Calculated properties

Task: estimate the HSE06-D3(BJ)//r2SCAN+rVV10 result for the reaction SiH2(NEt2)2 → SiH2(NEt2)* + NEt2* (dissociative adsorption) on bare α-quartz SiO2(0001), closed by siloxane bridges (1.44 nm² cell) (remark: not checked against measurements; another bond may react more easily; may be largely strain).
Answer: product energy relative to the isolated reactants 3.02 eV

Q: What does r2SCAN+rVV10 give for a surface Hf atom (bonded to 6 O, and to F of the adsorbate; 1.8 Å below the adsorbate-free surface's top heavy atom) beside intact adsorbed CH3F on (-111)-oriented monoclinic HfO2 after surface hydroxylation (2.3 × 10¹⁴ terminal and 2.3 × 10¹⁴ bridging OH groups/cm²) (coverage 0.76 × 10¹⁴ cm⁻²)?
A: The shortest Hf–O bond length is 2.02 Å, the d_max(Hf–O) is 2.24 Å and the surface–adsorbate Hf–F bond length is 2.33 Å.

Task: estimate the DFT (r2SCAN) result for an unsupported nanowire of diameter 0.58 nm with its axis along [001], made of HfSi2 (Cmcm) (6 atoms per unit cell, composition Hf2Si4) (remark: its moments are unsure; another spin state competes).
Answer: maximum atomic magnetic moment 0.00 μB

Task: estimate the transition-state theory with Eckart tunneling on ωB97M-V//ωB97X-D3(BJ) result for the gas-phase protolysis Ti(CH3)2Cp2 + CH3OH → Ti(CH3O)(CH3)Cp2 + CH4 (remark: this method missed its lab check on rates).
Answer: log10 k_HPL at 100 °C (k in cm³/molecule/s) -26.0, log10 k_HPL at 200 °C (k in cm³/molecule/s) -23.8, log10 k_HPL at 300 °C (k in cm³/molecule/s) -22.3 and log10 k_HPL at 400 °C (k in cm³/molecule/s) -21.2

Task: estimate the harmonic transition-state theory on r2SCAN+rVV10//rev-vdW-DF2 result for the reaction MoF6* + SiH3* → MoF5* + SiH3F* on Mo/Si-terminated tetragonal MoSi2(110) (remark: the same calculation in rev-vdW-DF2 missed its lab check on barriers; only an estimate, as no saddle converged).
Answer: log10 of the forward rate constant in s⁻¹ at 200 °C, per site at unit coverages 8.4, log10 of the forward rate constant in s⁻¹ at 300 °C, per site at unit coverages 9.2, log10 of the forward rate constant in s⁻¹ at 400 °C, per site at unit coverages 9.7 and log10 of the backward rate constant in site⁻¹ s⁻¹ at 300 °C and unit coverages -8.1

Q: What does LAK on r2SCAN geometries give for α-Ga2O3:In (R-3c) with In_Ga on 6.25% of Ga sites, 2.6×10²¹ cm⁻³ (periodic dopants in charge state q = 0, undoped lattice parameters from r2SCAN, w/o SOC) (remark: not checked against measurements)?
A: The cell volume times rms matrix element of the dopant potential between conduction states separated by 0.86 Å⁻¹ and lying 1.91 eV from the band edge is 20 eV Å³.

Task: estimate the optB86b-vdW result for a 5-layer stack of InSe in AbbA CaaC BccB CaaC AbbA stacking (stacking listed bottom to top, anions in uppercase) (remark: not checked against measurements; sensitive to the choice of valence shells).
Answer: areal binding energy per interlayer interface 18.83 meV Å⁻²

Q: What does optB88-vdW//rev-vdW-DF2 give for CO2 adsorbed on the ZrAl3(110) surface, D0₂₃ structure, Al-terminated (remark: the same calculation in rev-vdW-DF2 missed its lab check on binding energies)?
A: The harmonic Gibbs free energy of adsorption at 10 Pa and 200 °C is 0.09 eV, the harmonic Gibbs free energy of adsorption at 10 Pa and 300 °C is 0.34 eV and the harmonic Gibbs free energy of adsorption at 10 Pa and 400 °C is 0.58 eV.

Q: What does LAK on r2SCAN geometries give for a Ga atom (with a share of the trapped electrons; neighbours O at 1.81, 1.84 and 1.87 Å; nearest metal In at 2.65 Å; 2.96 Å from the defect) at interstitial H (charge -1; as a hydroxyl; nearest metals Zn at 2.5 Å, Zn at 2.7 Å, Zn at 2.8 Å, Zn at 2.8 Å and Ga at 3.0 Å) in a-InGaZnO (In:Ga:Zn = 1:1:4) (remark: such values missed their lab check; a learned potential made the glass; metals trap two of the electrons, and in HSE06 such forms are almost never as stable as charge +1)?
A: The ⁷¹Ga quadrupolar coupling constant C_Q is 15.6 MHz and the η (EFG) is 0.80.

Q: What does DD-r2SCAN + one-dimensional multiphonon theory with HSE06 coupling give for Bi on Zr's site in monoclinic ZrO2 (P21/c) (net spin 1 μB at charge 0 and 0 μB at charge -1) (remark: one charge is never the lowest (negative U); the host also self-traps holes; other routes probably dominate; such values missed their lab check badly, and real capture can be far faster)?
A: The hole capture cross-section σ_p at 300 K via direct multiphonon emission, defect charge q = -1 before capture is 5.8e-21 cm².

Q: What does DFT-LDA give for P42/nmc-phase Hf0.25Zr0.75O2 whose cation sites are 6.25% Ga and whose O sites are 1.56% vacant, the vacancies compensating the dopant (no applied stress, one SQS realization with cell contents Zr23Hf7Ga2O63) (remark: not checked against measurements)?
A: The mean high-frequency relative permittivity is 5.42.

Q: What does rev-vdW-DF2//r2SCAN+rVV10 give for the reaction HfCl2* + 2 F* → Hf vacancy + HfF2Cl2(g) at a top Hf atom (originally bonded to 6 F) on (-111) HfF4 surface (cell area 1.78 nm²) (remark: not checked against measurements)?
A: The energy change on desorption of the etch product is 2.30 eV.

Task: estimate the LAK ΔSCF on r2SCAN geometries result for a Zn atom (neighbours O at 1.90, 1.92 and 2.04 Å; H at 1.76 Å; nearest metal In at 3.03 Å; 1.71 Å from the defect) at an O vacancy holding one H (charge +1; as H on metal; the missing O was bonded to 2 In and 2 Zn; nearest metals Zn at 1.7 Å, Zn at 1.8 Å, In at 2.5 Å, In at 2.7 Å and Zn at 3.6 Å) in amorphous In-Ga-Zn oxide (In:Ga:Zn = 3:1:1) (remark: not checked against measurements; a learned potential made the glass; without the cell's charged background, about 0.2 eV higher per unit of positive charge).
Answer: Zn 2p XPS binding energy shift vs. the mean over Zn atoms in the defect-free film 0.59 eV

Q: What does DFT (r2SCAN) give for V-substituted Si3Ge (P-4m2, 6.25% of Ge atoms replaced, dopant density 7.5×10²⁰ cm⁻³) (ordered alloy phase, neutral dopant superlattice, r2SCAN cell parameters of the undoped host, -42m symmetry at the dopant) (remark: not checked against measurements)?
A: The average distance from V to its nearest neighbors is 2.437 Å, the displacement of the V atom from its ideal lattice site is 0.00 Å, the magnetic moment per dopant atom is 1.07 μB and the ⟨d_NN⟩ of the replaced atom in the pure host is 2.396 Å.

Task: estimate the DFT (r2SCAN) result for N_Te in TeZn (F-43m) (charge -1, Td symmetry, local vibrational mode: the highest of 2, 3-fold degenerate).
Answer: fractional contribution of the defect's nitrogen atom to the kinetic energy of the mode 0.92

Q: What does RPBE-D3//r2SCAN+rVV10 give for HBr adsorbed on amorphous Si3N4 with 4.3 F and 4.3 NH per nm² (coverage 0.86 per nm², intact) (remark: not checked against measurements; one small patch, and a learned potential made the glass; the surface is metastable, as it has a lower form; at best metastable, as a reacted form is lower in r2SCAN+rVV10)?
A: The E_slab+ads − E_slab − E_ads,free is -0.40 eV.

Q: What does DFT (PBEsol) give for Nb on Ag's site at the 1/2⟨110⟩ edge dislocation in Ag (Fm-3m) (Burgers vector 1/2⟨110⟩, line along ⟨112⟩, glide plane (111), one defect per 9.9 Å of line)?
A: The bulk value of the shortest Nb bond length is 2.86 Å and the net charge on the niobium atom from Löwdin population analysis, in the bulk is -0.25 e.

Task: estimate the optB88-vdW//rev-vdW-DF2 result for the reaction AlH(Me-amd)* → Al(Me-amd)* + H* on Al-terminated NiAl(100) (Me-amd: N,N'-dimethylacetamidinate) (remark: this method puts whole depositions too far uphill).
Answer: ΔE_r (each adsorbed species calculated separately) -0.05 eV

Q: What does ωB97M-V/SMD//B3LYP-D4 give for the aqueous oxidation of the Si-Ge bond of SiH(GeH3)2-GeH3 (a cluster model of SiGe) by H2O2 with HF (3 further explicit waters, etchant at 1 mol/L, its parts already together, multistep oxidation) (remark: this method missed its lab check)?
A: The relative Gibbs energy of the pre-reactive complex (25 °C, separated reactants as zero) is 24.2 kJ/mol, the ΔG_TS1 vs. isolated reactants (Si–O bond making plus 2 H transfers, T = 25 °C) is 126.8 kJ/mol, the Gibbs free energy of the intermediate (adduct) relative to the separated reactants at 25 °C is 126.5 kJ/mol, the Gibbs energy of the second transition state relative to the separated reactants, Ge-O forms, Si-Ge breaks, O-O breaks and 2 H transfers, 25 °C is 138.2 kJ/mol and the ΔG(separated reactants → product complex) at 25 °C is -395.0 kJ/mol.

Q: What does rev-vdW-DF2 give for the reaction Ir(MeCp)(cod)* → Ir(cod)* + (MeCp)* on Ir(111) precovered with 7.4 O per nm² (1.61 nm² cell, cod: 1,5-cyclooctadiene) (remark: this method missed its lab check on clean surfaces' barriers; DFT didn't follow the whole path; it binds differently on the clean surface; the clean surface's value is doubtful)?
A: The transition-state destabilization relative to the clean surface, both energies referenced to the gas (positive = less stable) is 0.54 eV.

Task: estimate the DFT (r2SCAN) result for an In atom (with a share of the trapped electrons; neighbours O at 2.06, 2.21, 2.41 and 2.42 Å; nearest metal In at 2.85 Å; 2.13 Å from the defect) at an O vacancy with one H 2.1 Å away (charge -1; as H on metal; the missing O was bonded to 2 In, 1 Ga and 1 Zn; the metals nearest to the vacant site are In at 1.3 Å, In at 2.1 Å, Ga at 2.3 Å, Zn at 2.7 Å and Ga at 3.4 Å) in amorphous InGaZnO4 (cooled at 3 K/ps) (remark: a learned potential made the glass; metals trap two of the electrons, and in HSE06 such forms are almost never as stable as charge +1).
Answer: change in atomic-sphere s occupancy Δn_s (same atom, with the defect minus without) 0.22

Q: What does r2SCAN+rVV10 give for the band of the antisymmetric Zn-O stretch of O bonded to four Zn (8 modes per cell) on fluorinated wurtzite ZnO(10-10), with 11.9 F per nm² (simulation cell of 1.3 nm²) (remark: not checked against measurements)?
A: The integrated IR absorption intensity per cell, polarised along the surface normal is 100 km/mol.

Task: estimate the optB88-vdW//rev-vdW-DF2 result for the reaction C2* → 2 C* on Al/Co-terminated CoAl(110) precovered with 14.3 Al per nm² (A = 0.91 nm²) (remark: not checked against measurements; an adsorbed state may be short-lived; the surface itself rearranges).
Answer: ΔE_r (each adsorbed species calculated separately) -1.00 eV

Task: estimate the all-electron r2SCAN ΔSCF on r2SCAN+rVV10 geometries result for a Si atom (bonded to H and 3 Cl) of gaseous trichlorosilane (SiHCl3) (in the isolated-molecule limit).
Answer: Si 2p3/2 CLS relative to Si coordinated to 4 H in an isolated SiH4 molecule 2.27 eV